{"compound": "Y2C3N6", "space_group": "P-1", "system": "point defect Cr_Y, 1 in 6", "method": "PBEsol", "total spin magnetic moment of the cell [μ_B]": 2.999, "largest local magnetic moment (spin contribution) [μ_B]": 2.788}